## amorphous InGaZnO_x (In/Ga/Zn molar ratio 2/3/1), O atom (bonded to 2 In, 1 Ga and 1 Zn; 3.56 Å from the defect) at interstitial H (charge +1; as a hydroxyl; nearest metals Ga at 2.4 Å, Ga at 2.5 Å, Ga at 2.6 Å, In at 2.8 Å and Zn at 2.8 Å)
LAK on r2SCAN geometries results
remark: such values missed their lab check; a learned potential made the glass
¹⁷O quadrupole coupling constant (C_Q): -1.80 MHz

## amorphous In-Ga-O with In:Ga = 1:2, O atom (bonded to 1 In and 2 Ga; 3.52 Å from the defect) at an O vacancy with one H 2.3 Å away (charge -1; as H on metal; the missing O was bonded to 1 In and 3 Ga; the metals nearest to the vacant site are Ga at 1.6 Å, Ga at 1.7 Å, Ga at 2.3 Å, In at 2.7 Å and Ga at 3.3 Å)
HSE06 on r2SCAN geometries results
remark: such values missed their lab check; a learned potential made the glass; metals trap two of the electrons, and in HSE06 such forms are almost never as stable as charge +1
¹⁷O quadrupole coupling constant (C_Q): -4.67 MHz

## amorphous InGaZnO_x (In/Ga/Zn molar ratio 3/2/1), O atom (bonded to 3 Ga; 2.90 Å from the defect) at an O vacancy holding one H (charge -1; as H on metal; the missing O was bonded to 2 In and 2 Ga; nearest metals Ga at 1.6 Å, In at 2.1 Å, Ga at 2.2 Å, In at 2.8 Å and Zn at 3.4 Å)
HSE06 on r2SCAN geometries results
remark: such values missed their lab check; a learned potential made the glass; it may ionize in a larger cell; metals trap two of the electrons, and in HSE06 such forms are almost never as stable as charge +1
¹⁷O quadrupole coupling constant (C_Q): 6.21 MHz

## amorphous In-Zn oxide (In:Zn = 2:1), O atom (bonded to 4 In and 1 Zn; to 3 In and 1 Zn without the defect; 3.01 Å from the defect) at an O vacancy holding one H (charge +1; as H on metal; the missing O was bonded to 2 In and 1 Zn; nearest metals Zn at 1.8 Å, In at 2.1 Å, In at 2.6 Å, In at 3.7 Å and Zn at 3.8 Å)
r²SCAN results
remark: such values missed their lab check; a learned potential made the glass; includes a lasting rearrangement of the glass; the sign means little, as η is near 1
¹⁷O quadrupole coupling constant (C_Q): 1.34 MHz
η_Q: 0.92

## amorphous In2O3, O atom (bonded to 4 In; 3.72 Å from the defect) at an O vacancy with one H 2.6 Å away (charge -1; as H on metal; the missing O was bonded to 4 In; the metals nearest to the vacant site are In at 1.8 Å, In at 2.1 Å, In at 2.3 Å, In at 3.0 Å and In at 3.9 Å)
HSE06 on r2SCAN geometries results
remark: such values missed their lab check; a learned potential made the glass; it may ionize in a larger cell; metals trap two of the electrons, and in HSE06 such forms are almost never as stable as charge +1
¹⁷O quadrupole coupling constant (C_Q): -1.86 MHz

## amorphous InGaZnO_x (In/Ga/Zn molar ratio 4/1/1), O atom (bonded to 4 In; 2.82 Å from the defect) at interstitial H (charge -1; as a hydroxyl; nearest metals Zn at 2.5 Å, In at 2.5 Å, In at 2.7 Å, In at 2.8 Å and In at 3.0 Å)
HSE06 on r2SCAN geometries results
remark: such values missed their lab check; a learned potential made the glass; metals trap two of the electrons, and in HSE06 such forms are almost never as stable as charge +1; includes a lasting rearrangement of the glass
¹⁷O quadrupole coupling constant (C_Q): 4.59 MHz

## amorphous In-Zn-O with In:Zn = 1:5, O atom (bonded to 4 Zn; 2.93 Å from the defect) at an O vacancy holding one H (charge +1; as H on metal; the missing O was bonded to 4 Zn; nearest metals Zn at 1.9 Å, Zn at 2.0 Å, Zn at 2.1 Å, Zn at 2.1 Å and Zn at 3.5 Å)
LAK on r2SCAN geometries results
remark: such values missed their lab check; a learned potential made the glass
¹⁷O quadrupole coupling constant (C_Q): 1.09 MHz

## amorphous In-Ga-Zn oxide (In:Ga:Zn = 1:4:1), O atom (bonded to 1 In and 2 Ga at 1.81 to 2.04 Å), defect-free, quenched sample 5
HSE06 on r2SCAN geometries results
remark: such values missed their lab check; a learned potential made the glass
¹⁷O quadrupole coupling constant (C_Q): 4.47 MHz

## amorphous In-Ga-O with In:Ga = 3:1, O atom (bonded to 3 In and 1 Ga at 1.98 to 2.28 Å), defect-free, quenched sample 5
HSE06 on r2SCAN geometries results
remark: such values missed their lab check; a learned potential made the glass; the sign means little, as η is near 1
¹⁷O quadrupole coupling constant (C_Q): -1.66 MHz

## amorphous InGaZnO_x (In/Ga/Zn molar ratio 1/2/1), O atom (bonded to 3 In and 1 Zn at 1.95 to 2.33 Å), defect-free, quenched sample 6
HSE06 on r2SCAN geometries results
remark: such values missed their lab check; a learned potential made the glass
¹⁷O quadrupole coupling constant (C_Q): 3.07 MHz

## low-density amorphous structure of InGaZnO4 at 5.53 grams per cubic centimetre, O atom (bonded to 1 In, 1 Ga and 2 Zn; 2.70 Å from the defect) at an O vacancy holding one H (charge -1; as H on metal; the missing O was bonded to 3 In and 1 Zn; nearest metals Zn at 2.1 Å, In at 2.3 Å, In at 2.5 Å, In at 2.5 Å and In at 2.8 Å)
LAK on r2SCAN geometries results
remark: such values missed their lab check; a learned potential made the glass; it may ionize in a larger cell; metals trap two of the electrons, and in HSE06 such forms are almost never as stable as charge +1
¹⁷O quadrupole coupling constant (C_Q): 2.09 MHz

## amorphous In-Zn-O with In:Zn = 1:2, O atom (bonded to 1 In and 3 Zn; 2.81 Å from the defect) at an O vacancy holding one H (charge +1; as H on metal; the missing O was bonded to 4 Zn; nearest metals Zn at 1.8 Å, Zn at 1.8 Å, Zn at 2.0 Å, Zn at 2.4 Å and Zn at 3.1 Å)
r²SCAN results
remark: such values missed their lab check; a learned potential made the glass
¹⁷O quadrupole coupling constant (C_Q): 2.88 MHz
η_Q: 0.55